Crystal  Space group  System  Theory  Remark  Result  lab value
tetragonal CdGe2ZnSe4  #99  at p = 3 GPa  optB88-vdW  -  density of states within about 0.4 eV of the Fermi level 0.317 states/eV per atom  -
HfZr2WF12  R-3m  +1.5% uniaxial strain along [1-100]  r2SCAN+SOC  -  density of states within about 0.4 eV of the Fermi level 0.490 states/eV per atom  -
orthorhombic Fe5Pt2Ni4Ag  #25  +2.25% shear deformation between [010] and [001]  vdW-DF2  -  density of states within about 0.4 eV of the Fermi level 0.776 states/eV per atom; spin polarisation near the Fermi level -54.19 %; largest spin moment on one atom 2.853 μB  -
tetragonal HfZr2NbO8  #121  -  PBEsol  doubtful  density of states within about 0.4 eV of the Fermi level 0.336 states/eV per atom  -
tetragonal Fe  #139  -  WC  -  density of states within about 0.4 eV of the Fermi level 1.218 states/eV per atom; largest spin moment on one atom 1.475 μB  Fe (γ (fcc), Fm-3m): ordered moment 0.7 μB (for Fe, approximate, metastable γ-Fe at low temperature)
orthorhombic BiNiO3  Pnma  +2% biaxial strain in the (001) plane  LDA  -  density of states within about 0.4 eV of the Fermi level 0.484 states/eV per atom; energy relative to the unstrained cell 5.519 meV/atom; mean in-plane stress, positive in tension 4.305 GPa  -
trigonal TaNbMo2C2  #156  ordered P3m1 structure with 10% unlike-atom pairs  LDA  -  density of states within about 0.4 eV of the Fermi level 0.417 states/eV per atom; energy relative to the P3m1 order with 40% unlike pairs 19.08 meV/atom  -
monoclinic CoAl2  #15  in the CoIn2 lattice  PW91  doubtful  density of states within about 0.4 eV of the Fermi level 0.744 states/eV per atom  -
B6N5Sb  Amm2  -  GFN1-xTB (tight binding)  -  density of states within about 0.4 eV of the Fermi level 0.134 states/eV per atom  -
orthorhombic WRuIr2O8  #65  ε_biax = +1% in the (010) plane  PBE  -  density of states within about 0.4 eV of the Fermi level 0.427 states/eV per atom; mean in-plane stress, positive in tension 5.941 GPa  -
CsNaCd8Bi6  Pmmm  +1.5% biaxial strain in the (001) plane, other dimensions held  PBE  -  density of states within about 0.4 eV of the Fermi level 0.286 states/eV per atom; mean in-plane stress, positive in tension 0.674 GPa  -
hexagonal Cu12AlZnBi2  #187  -  BLYP  -  density of states within about 0.4 eV of the Fermi level 0.302 states/eV per atom  -
hexagonal ZrMn6Al3As3  #187  -  TPSS  -  density of states within about 0.4 eV of the Fermi level 0.564 states/eV per atom; spin polarisation near the Fermi level 7.31 %; largest spin moment on one atom 2.075 μB  -
Sb4TeSe  P-3m1  +2.25% uniaxial strain along [0001], other dimensions held  PBEsol  doubtful  density of states within about 0.4 eV of the Fermi level 0.443 states/eV per atom; energy relative to the unstrained cell 2.456 meV/atom  -
hexagonal Ta3AlC2  #194  -  PBE  -  density of states within about 0.4 eV of the Fermi level 0.192 states/eV per atom  -
Co3NiSi8  Cmmm  +2% uniaxial strain along [100]  TPSS  -  density of states within about 0.4 eV of the Fermi level 0.277 states/eV per atom  -
Magnéli phase V5O9  -  (001) biaxial strain, ε_∥ = +2.4%, ε_⊥ = 0  PBEsol  -  density of states within about 0.4 eV of the Fermi level 0.555 states/eV per atom; spin polarisation near the Fermi level 85.50 %; largest spin moment on one atom 1.256 μB; energy relative to the unstrained cell 16.54 meV/atom; mean in-plane stress, positive in tension 10.79 GPa  -
orthorhombic Hf3Ti5Si8  #25  at p = 20 GPa  PBEsol  -  density of states within about 0.4 eV of the Fermi level 0.468 states/eV per atom  -
NbTi3O8  C2/m  +1.2% biaxial strain in the (001) plane  GFN1-xTB (tight binding)  -  density of states within about 0.4 eV of the Fermi level 0.404 states/eV per atom; energy relative to the unstrained cell 2.162 meV/atom; mean in-plane stress, positive in tension 2.902 GPa  -
NiAs-type CrSb  #194  ISPIN = 1  WC  -  density of states within about 0.4 eV of the Fermi level 1.225 states/eV per atom  -
Mn4HgO8  C2/m  on the lattice of Mn4ZnO8  revPBE  doubtful  density of states within about 0.4 eV of the Fermi level 0.358 states/eV per atom; spin polarisation near the Fermi level 34.59 %  -
μ-Nb7Co6  -  ε_biax = -1% in the (0001) plane  PBEsol  -  density of states within about 0.4 eV of the Fermi level 1.061 states/eV per atom; energy relative to the unstrained cell 3.782 meV/atom; mean in-plane stress, positive in tension -4.193 GPa  -
MnCoPt6  P4mm  +1.5% uniaxial strain along [100], other dimensions held  PBEsol  -  density of states within about 0.4 eV of the Fermi level 1.133 states/eV per atom; largest spin moment on one atom 3.683 μB; energy relative to the unstrained cell 3.639 meV/atom; uniaxial stress, positive in tension 5.224 GPa  -
rhombohedral Hf2NbCr2C5  #160  FM state  r2SCAN  -  density of states within about 0.4 eV of the Fermi level 0.285 states/eV per atom; spin polarisation near the Fermi level 37.05 %; largest spin moment on one atom 2.232 μB  -
orthorhombic NbMoO4  #31  -  r2SCAN  -  density of states within about 0.4 eV of the Fermi level 0.404 states/eV per atom  -
rhombohedral LiMn3Fe2O8  #160  at p = 1.5 GPa  PBEsol  -  density of states within about 0.4 eV of the Fermi level 0.522 states/eV per atom; spin polarisation near the Fermi level -94.95 %; largest spin moment on one atom 3.400 μB  -
monoclinic WGeSi  #8  [010] axis strained uniaxially by -3%  r2SCAN  -  density of states within about 0.4 eV of the Fermi level 0.171 states/eV per atom; energy relative to the unstrained cell 15.48 meV/atom; uniaxial stress, positive in tension -11.39 GPa  -
orthorhombic LiMg14Ti  #38  -  PBE  -  density of states within about 0.4 eV of the Fermi level 0.564 states/eV per atom; spin polarisation near the Fermi level 4.24 %; largest spin moment on one atom 0.693 μB  -
TaNbC  P3m1  +3% uniaxial strain along [0001], other dimensions held  PBE  -  density of states within about 0.4 eV of the Fermi level 0.370 states/eV per atom; energy relative to the unstrained cell 16.68 meV/atom; uniaxial stress, positive in tension 12.43 GPa  -
trigonal YAlBN3  #164  -  rVV10  -  density of states within about 0.4 eV of the Fermi level 0.285 states/eV per atom  -
trigonal MgCd3Cu2O6  #156  -  PBEsol  -  density of states within about 0.4 eV of the Fermi level 0.306 states/eV per atom  -
orthorhombic MnFe2CoNi8  #25  [010] axis strained uniaxially by -1.2%  PBE  -  density of states within about 0.4 eV of the Fermi level 0.847 states/eV per atom; spin polarisation near the Fermi level -38.35 %; largest spin moment on one atom 3.281 μB; energy relative to the unstrained cell 0.921 meV/atom; uniaxial stress, positive in tension -2.056 GPa  -